Simulation summary

Within transition-state theory on r²SCAN+rVV10, the reaction Ru(tmm)(CO)3 → Ru(tmm)(CO)2* + CO* (Ru(tmm)(CO)3 = tricarbonyl(trimethylenemethane)ruthenium) at a full inhibitor layer of pyridine (bound by pyridine → C5H4N* + ½ H2; 4.7 per nm²) on pristine Cu(111) (10 Pa gas pressure, 1.48 nm² cell) (remark: not checked against measurements; a higher saddle may lie on the way; a surface atom is drawn up, over an unknown barrier; an unconfirmed saddle; with estimated vibrations) is found to have a base-10 logarithm of the Arrhenius A factor for reaction from the adsorbed precursor state in s⁻¹ at 250 °C of 12.6, a log10(k/s⁻¹) from the adsorbed state at 250 °C of -14.0, a common logarithm of the rate coefficient for the reverse process (per second) at 250 °C of 6.7 and a log10(forward TOF / s⁻¹) at 250 °C, without the back reaction of -23.6.

The reaction MoCl5 → MoCl4* + Cl* at a full inhibitor layer of phenylphosphonic acid (bound by PhPO3H2 → PC6H6O3* + ½ H2; 2.0 per nm²) on bare Mo(110) (1.54 nm² cell) was studied in rev-vdW-DF2//r²SCAN+rVV10 (remark: not checked against measurements; other bonds change too; the inhibitors move aside, over an unknown barrier), where its ΔE<sub>rxn</sub> (separated reactants → adsorbed products) equals -3.12 eV.

The reaction Ta(NtBu)(NMe2)3 → C10H26N4Ta* + H* (by C-H scission; Ta(NtBu)(NMe2)3 = (tert-butylimido)tris(dimethylamido)tantalum) at a full inhibitor layer of butanethiol (bound by BuSH → C4H9S* + ½ H2; 6.1 per nm²) on bare W(110) (1.48 nm² cell) was studied in optB88-vdW//r²SCAN+rVV10 (remark: not checked against measurements; from a constrained structure, not a true saddle), where its E<sub>TS</sub> relative to the separated reactants equals 5.71 eV, its activation barrier from the adsorbed state equals 6.51 eV and its transition-state energy difference between the inhibited and uninhibited surfaces (inhibited − uninhibited, each at its best site) equals 8.97 eV.

Within r²SCAN+rVV10, the reaction [C6H7N]* + HfCl4 → [C6H7N]·HfCl4 at a full inhibitor layer of aniline (bound by aniline → aniline*; 3.3 per nm²) on fluorine-functionalized amorphous HfO<sub>2</sub> at a coverage of 6.7 F/nm² (1.19 nm² supercell) (remark: not checked against measurements; one patch of a glass that a learned potential made; the slab has a lower form) is found to have a ΔE<sub>rxn</sub> (separated reactants → adsorbed products) of -0.33 eV and an E(separated products) − E(separated reactants) of 0.85 eV.

Within transition-state theory on HSE06-D3(BJ)//r²SCAN+rVV10, H2 adsorbed on amorphous WO3 with 4.1 OH per nm² (a model of tungsten's native oxide), carrying the product of O-H* + Ru(acac)2(CO)2 → O-Ru(acac)(CO)2* + Hacac (1.46 nm² cell, gas at 10 Pa) (remark: not checked against measurements; one patch of a glass that a learned potential made; the precursor's own reaction is doubtful) is found to have a log10 of the equilibrium fractional coverage by the intact molecule at 250 °C, ignoring reactions of -7.3.

Tetrakis(dimethylamido)hafnium adsorbed on a full inhibitor layer of (dimethylamino)trimethylsilane (bound by SiMe3(NMe2) → SiC5H14N* + ½ H2; 2.2 per nm²) on bare Ru(10-10) (0.92 nm² cell, gas at 10 Pa) was studied in transition-state theory on rev-vdW-DF2//r²SCAN+rVV10 (remark: not checked against measurements; crowded by its periodic images; its electronic state is in doubt; r2SCAN+rVV10's magnetism here may be an artefact; the inhibitors move aside, over an unknown barrier; with estimated vibrations), where its log10 of the equilibrium fractional coverage by the intact molecule at 250 °C, ignoring reactions equals -7.2.

HfCl4 adsorbed on a full inhibitor layer of (dimethylamino)trimethylsilane (bound by SiMe3(NMe2) + H* → SiC3H9* + C2H7N; 2.8 per nm²) on hydroxylated wurtzite ZnO(0001) (5.6 bridging OH/nm²) (10 Pa gas pressure, 1.44 nm² cell) was studied in transition-state theory on ωB97M-V//r²SCAN+rVV10 (remark: not checked against measurements; it binds more strongly between the inhibitors; rates may be too high at low temperature; the polar slab has an unscreened field; with estimated vibrations), where its log10 of the equilibrium fractional coverage by the intact molecule at 250 °C, ignoring reactions equals -9.8.

Within rev-vdW-DF2//r²SCAN+rVV10, the reaction [C6H6N]* + MoO2Cl2 → Cl* + [C6H6N]MoO2Cl at a full inhibitor layer of aniline (bound by aniline + OH* → C6H6N* + H2O; 3.3 per nm²) on hydroxylated hexagonal La<sub>2</sub>O<sub>3</sub>(0001) (10.0 OH/nm²) (1.20 nm² supercell) (remark: not checked against measurements; other bonds change too; the slab has a lower form; the surface has many forms, and lower ones may exist) is found to have a ΔE<sub>rxn</sub> (separated reactants → adsorbed products) of -1.50 eV.

The reaction N-H* + RuCp2 → N-Ru(C5H5)* + CpH (RuCp2 = bis(cyclopentadienyl)ruthenium) on amorphous Si<sub>3</sub>N<sub>4</sub> bearing 4.3 fluorine atoms and 4.3 NH groups per square nanometer (1.16 nm² supercell) was studied in r²SCAN+rVV10 (remark: its edge-sharing tetrahedra may be unusually reactive; one patch of a glass that a learned potential made; the slab has a lower form), where its d_Ru-N (new bond, product state) equals 1.95 angstrom.

The reaction Hf(NMe2)4 → Hf(NMe2)3* + NMe2* (Hf(NMe2)4 = tetrakis(dimethylamido)hafnium) at a full inhibitor layer of butanethiol (bound by BuSH → C4H9S* + H*; 4.4 per nm²), less one molecule per cell, on pristine NiSi(010) in the Pnma setting, where b is the smallest lattice parameter (1.13 nm² supercell) was studied in rev-vdW-DF2//r²SCAN+rVV10 (remark: not checked against measurements; from a constrained structure, not a true saddle; the reference layer relaxed to a lower form; the slab has a lower form), where its E<sub>TS</sub> relative to the separated reactants equals 3.15 eV and its transition-state energy difference between the inhibited and uninhibited surfaces (inhibited − uninhibited, each at its best site) equals 5.18 eV.

The reaction [CH3O3S]* + MoCl5 → Cl* + [CH3O3S]MoCl4* at a full inhibitor layer of methanesulfonic acid (bound by MeSO3H → CH3SO3* + ½ H2; 5.6 per nm²) on bare TiN(100) (1.78 nm² cell) was studied in rev-vdW-DF2//r²SCAN+rVV10 (remark: not checked against measurements; from a constrained structure, not a true saddle), where its E<sub>TS</sub> relative to the separated reactants equals 3.86 eV.

Within optB88-vdW//r²SCAN+rVV10, the reaction MoOCl3* + H2 → MoHOCl2* + HCl on amorphous TiO<sub>2</sub> with 4.1 OH per nm², carrying the product of O-H* + MoOCl<sub>4</sub> → O-MoOCl<sub>3</sub>* + HCl (1.46 nm² supercell) (remark: not checked against measurements; an unconfirmed saddle; one patch of a glass that a learned potential made) is found to have an activation barrier from the adsorbed state of 0.78 eV and an E<sub>TS</sub> relative to the separated reactants of 0.70 eV.